{"formula": "amorphous HfO2 with 6.7 F per nm²", "case": "surface Hf atom (bonded to 5 O and F, and to F of the adsorbate; 3.3 Å below the adsorbate-free surface's top heavy atom) beside intact adsorbed MoF6, coverage 0.84 per nm²", "xc": "r2SCAN+rVV10", "remark": "one small patch, and a learned potential made the glass; the surface is metastable, as it has a lower form; a bond of the surface opens", "shortest Hf–O bond length [Å]": 1.99, "longest Hf–O bond [Å]": 2.31, "bond distance R(Hf–F) [Å]": 2.18, "length of the Hf-F bond to the adsorbed species [Å]": 2.14}